Calculated properties

harmonic transition-state theory on r2SCAN+rVV10//rev-vdW-DF2 run on cleavage of SiH2Cl2* into SiHCl2* + H* on a TaSi2(10-12) slab terminated by Si and pre-covered by 7.9 CH3O per nm², surface cell area 1.53 nm² (remark: the same calculation in rev-vdW-DF2 missed its lab check on clean surfaces' barriers; the layer has a lower arrangement that the search missed; the surface itself rearranges; counts from the reactant's rearranged layer; the top may be too high, as its layer is in a higher form than the reactant's; the search may have missed a lower arrangement of the layer; may include a further rebuilding of the surface; the barrier may be too low, as DFT didn't follow the whole path) finished: log10(sr) at 300 °C, with sr the reactive sticking coefficient without blocking by the layer = -7.4
r2SCAN+rVV10 run on wz-AlN:Mg,V with 8.33% Mg and 4.17% V as percentages of all cation sites, σ = 0, Al42Mg4V2N48 SQS (one configuration), homogeneous P reversal, wurtzite → h-BN-like → inverted wurtzite finished: mean anion displacement relative to the cations = 1.169 Å, path-averaged dynamical charge of the anion = -2.97 e
r2SCAN on r2SCAN+rVV10 geometries run on amorphous Ta3N5, one H2 molecule, at one cell's bottleneck, in a ring of 4 Ta and 4 N atoms, centred 1.98 Å from the nearest atom of the undisturbed glass, closest contact H to N 1.89 Å (remark: not checked against measurements; a learned potential made the glass; for the intact gas, which may also react with the glass) finished: gas permeation barrier, taken as the maximum insertion energy along the easiest path through the glass with respect to the free gas = 2.11 eV, ETS − E_min for diffusion (TS: highest point of the easiest path through the glass, min: lowest-energy site) = 1.84 eV
PBEsol on HSE06 geometries run on cubic Y2O3, O self-interstitial paired with the O self-interstitial, charge +1, spin 1/2, about C1 symmetry, nucleus: O with 1 O at 1.46 Å and 3 Y at 2.22 to 2.37 Å, part of the defect, 3.72 Å from the atom with the most spin finished: isotropic hyperfine interaction with the oxygen-17 nucleus = 0.00 MHz, ¹⁷O anisotropic hfi parameter (A∥ − a)/2 = -0.95 MHz, eQV_zz/h at the ¹⁷O nucleus = -17.8 MHz, spin-up minus spin-down electron count in the atom's Voronoi cell = 0.005 electrons
r2SCAN+rVV10 run on SiO2(101) surface in the α-cristobalite phase with a silanol number of 4.9 OH/nm² (single silanols), etch step (*NH)2(*O)SiF + HF(g) + H2O(g) → (*NH)2SiF2 + *OH + H2O(g) (HF breaking the Si-O back bond, with H2O as the proton's relay; NH in place of two of the site's O neighbours), 1.63 nm² surface cell (remark: this method missed its lab check on barriers; a lower path may exist) finished: Ea (from the adsorbed state) = 1.86 eV, transition-state energy relative to the separated reactants = 0.51 eV, reverse barrier height measured from the adsorbed product state = 1.39 eV
LAK on r2SCAN geometries run on amorphous form of In2O3, In atom (bonded to 6 O; to 5 O without the defect; 2.54 Å from the defect) at interstitial H (charge -1; as a hydroxyl; nearest metals In at 2.4 Å, In at 2.5 Å, In at 2.7 Å, In at 2.9 Å and In at 2.9 Å) (remark: such values missed their lab check, which had only other elements; a learned potential made the glass; it may ionize in a larger cell; metals trap two of the electrons, and in HSE06 such forms are almost never as stable as charge +1; includes a lasting rearrangement of the glass) finished: QCC C_Q for In-115 = 269 MHz
LAK on r2SCAN geometries run on amorphous oxide of In and Zn in the atomic ratio 1:5, Zn atom (bonded to 4 O; 2.51 Å from the defect) at interstitial H (charge -1; as a hydroxyl; nearest metals Zn at 2.5 Å, Zn at 2.5 Å, Zn at 2.6 Å, Zn at 2.7 Å and In at 2.9 Å) (remark: such values missed their lab check; a learned potential made the glass; it may ionize in a larger cell; metals trap two of the electrons, and in HSE06 such forms are almost never as stable as charge +1; includes a lasting rearrangement of the glass) finished: nuclear quadrupole coupling constant C_Q of ⁶⁷Zn = 21.0 MHz
r2SCAN run on zinc-blende CdTe (space group F-43m), vacancy of Te next to a vacancy of Te, charge 0 (remark: such values missed their lab check, which had only other elements) finished: initial-state Te 3d core-level shift (CLS) in binding energy vs. pristine bulk, mean over 2 atoms 5.1 Å from the defect centre = -0.05 eV, initial-state Te 3d core-level shift (CLS) in binding energy vs. pristine bulk, mean over 2 atoms 5.4 Å from the defect centre = -0.15 eV, Cd 3d XPS binding energy shift from the pristine host (initial-state approximation, one atom 5.6 Å away from the defect center) = 0.37 eV, Te 3d XPS binding energy shift from the pristine host (initial-state approximation, one atom 6.4 Å away from the defect center) = 0.06 eV, initial-state Te 3d core-level shift (CLS) in binding energy vs. pristine bulk, mean over 2 atoms 6.8 Å from the defect centre = -0.18 eV
rev-vdW-DF2 run on CH3CCH2N(CH3)CH3 surface species on a NiAl(100) slab with aluminum termination finished: nearest-neighbour C_ads–Al_surf distance = 2.06 Å, nearest-neighbour N_ads–Al_surf distance = 2.12 Å, length of the longest C-C bond within the adsorbed species = 1.53 Å, d_max(C-N) within the adsorbate = 1.52 Å
PBEsol run on perovskite-phase BaTiO3 with Mg occupying 1 of the Ti sites and La occupying 2 of the Ba sites in 8 formula units, most stable configuration found, fully relaxed, monoclinic Cm, pseudocubic a ≤ b ≤ c (remark: the same calculation in r2SCAN+rVV10 missed its lab check; functionals disagree on whether it's polar; the cell is polar, so this may be a frozen ferroelectric's response) finished: ω_soft (E ∥ a) = 51 1/cm, frequency of the b-polarised soft phonon = 144 1/cm, frequency of the soft mode polarized along c = 144 1/cm, soft-mode share of the a-axis lattice permittivity = 0.80, Δε_soft/ε_ion along b = 0.18, relative weight of the soft mode in the phonon part of the permittivity (E ∥ c) = 0.18
r2SCAN-D4/SMD//B3LYP-D4 run on HF2⁻-driven Si-O bond-breaking step of Si(CH3)2-O within the low-k organosilicate model ring Si(CH3)2O(SiH2O)3, in water, associative attack at 1 molar etchant, with 3 more water molecules included explicitly (remark: this method missed its lab check; the change with temperature is unreliable) finished: log10 of the per-bond transition state theory rate in s⁻¹ at 80 °C in 1 M etchant = 1.1
DD-PBE0 on HSE06 geometries run on β-Si3N4 (space group P63/m), Hf on Si's site next to P on Si's site, charge 0, spin 1/2, about C1 symmetry, nucleus: Si with 4 N at 1.73 to 1.74 Å, 4.61 Å from the atom with the most spin (remark: this charge is never the stable one) finished: spin-up minus spin-down electron count in the atom's Voronoi cell = 0.020 electrons
r2SCAN run on ZrO2 (space group P2_1/c), baddeleyite structure, a < b < c, β = 99°, (011)[100] shear, all other stress components relaxed finished: shear modulus G at small strain = 97 GPa
HSE06 on r2SCAN+rVV10 geometries run on polar orthorhombic (Pca21) ZrO2 with Si on 3.12% of the cation sites and Ti on 3.12% of the cation sites, stress-free, one quasi-random Zr30SiTiO64 cell (remark: not checked against measurements; the polar phase is strongly distorted) finished: theoretical bandgap (counting any defect levels) = 4.89 eV
r2SCAN run on amorphous In-Ga-Zn-O (In:Ga:Zn = 3:2:1), O atom (bonded to 2 In and 1 Ga; to 3 In and 1 Ga without the defect; 3.02 Å from the defect) at an O vacancy holding one H (charge -1; as H on metal; the missing O was bonded to 4 In; nearest metals In at 1.9 Å, In at 2.1 Å, In at 2.4 Å, In at 2.9 Å and Ga at 3.5 Å) (remark: not checked against measurements; a learned potential made the glass; it may ionize in a larger cell; metals trap two of the electrons, and in HSE06 such forms are almost never as stable as charge +1; without the cell's charged background, about 0.2 eV higher per unit of positive charge; with the core hole its sign may differ) finished: initial-state oxygen 1s core-electron binding energy minus its mean value in the film without defects = 0.21 eV, initial-state O 1s core-level shift (CLS) from the same atom's binding energy in the pristine structure = -0.09 eV
r2SCAN run on CoSi2 (space group Fm-3m), F trapped at a vacancy of Co, F next to 2 Si (remark: not checked against measurements) finished: Eb of interstitial F to the vacancy (no ZPE, Eb > 0 for attraction) = 1.26 eV, interstitial F–vacancy binding energy including zero-point energy (positive = attractive) = 1.26 eV
rev-vdW-DF2 with HSE06 band edges run on monoclinic As2Se3 (space group P2_1/c), Pt incorporated on the As sublattice, Wyckoff 4e, CN = 3 (Se), ⟨d⟩ = 2.42 Å, μ = μ(pure element) for each species (remark: not checked against measurements) finished: formation energy for EF in the middle of the band gap = 1.01 eV, preferred defect charge q with the electron chemical potential at mid-gap = 0.00 e
HSE06 on r2SCAN geometries run on amorphous oxide of In and Ga in the atomic ratio 1:2, O atom (bonded to 2 In and 2 Ga; 3.44 Å from the defect) at interstitial H (charge -1; as a hydroxyl; nearest metals Ga at 2.4 Å, In at 2.7 Å, Ga at 2.8 Å, Ga at 3.1 Å and Ga at 3.2 Å) (remark: such values missed their lab check; a learned potential made the glass; metals trap two of the electrons, and in HSE06 such forms are almost never as stable as charge +1; includes a lasting rearrangement of the glass) finished: C_Q(¹⁷O) = -1.96 MHz
r2SCAN run on AlN, Al-on-N antisite, total spin moment of 0 μB in the +4 charge state and 1 μB in the +3 charge state (remark: the same atoms are lower as another defect; one charge is never the lowest (negative U); an unsure charge correction; one vibration describes it poorly; from an extrapolated curve; such barriers missed their lab check, and real ones can be far lower) finished: ΔEb for electron capture, q = +4 (classical, from potential energy curves along the configuration coordinate) = 2.35 eV
HSE06 run on tetragonal rutile SnO2, F incorporated on the O sublattice paired with Zn incorporated on the Sn sublattice, charge 0, spin 1/2, about Cs symmetry, nucleus: F with 2 Sn at 2.11 to 2.12 Å, part of the defect, 3.33 Å from the atom with the most spin finished: spin-up minus spin-down electron count in the atom's Voronoi cell = -0.001 electrons
r2SCAN on r2SCAN+rVV10 geometries run on pristine (10-10)-oriented slab of wurtzite-phase ZnO, surface Zn atom (bonded to 3 O, and to O of the adsorbate; level with the adsorbate-free surface's top heavy atom; Zn-O 1.93 to 2.07 Å, Zn-adsorbate O 1.94 Å) beside reacted HCOOH (split into CHO2 (on Zn) and H (on O)), areal coverage of 0.75 per square nanometer (remark: other products may be lower) finished: Bader charge on Zn in the ground state = 1.31 e, Bader charge on core-ionised Zn, counting the hole's positive charge = 1.91 e
B3LYP-D4/C-PCM run on first transition state in the aqueous cleavage of the Si-N bond of Si(NHSiH3)(NH2)2-NHSiH3 (a cluster model of silicon nitride) by F⁻ with NH4⁺, 3 further explicit waters, etchant at 1 mol/L, its parts already together, associative path; at this point: Si-F forms finished: Si-N bond distance (bond to the leaving group) = 1.731 Å, imag. freq. (abs. value) = 124 1/cm, bond-forming Si–F distance = 2.229 Å, angle between the incoming and leaving groups at the reaction center = 81 deg
PBEsol + non-self-consistent spin-orbit coupling on rescaled r2SCAN geometries run on Re (space group P6_3/mmc), free-standing 1.12 nm thick (0001) film, 5-layer slab at 300 K, current in the [1-100] direction (remark: not checked against measurements) finished: Sharvin conductance per unit width = 17.3 G₀/nm, ballistic conductance per unit cross-sectional area = 1.21 ×10¹⁵ S/m², Sharvin conductance per unit area relative to the bulk value = 1.24, electrical conductivity normalized to the bulk value for the same constant relaxation time = 1.35
optB88-vdW//rev-vdW-DF2 run on atomic Br adsorbed on Al-terminated γ-TiAl(110) precovered with 7.3 Br per nm², surface cell area 1.37 nm² (remark: the same calculation in rev-vdW-DF2 missed its lab check on clean surfaces; the surface itself rearranges; an adsorbed state may be short-lived; the layer has a lower arrangement that the search missed; may include a further rebuilding of the surface) finished: adsorption energy E_ads (negative = bound) = -3.31 eV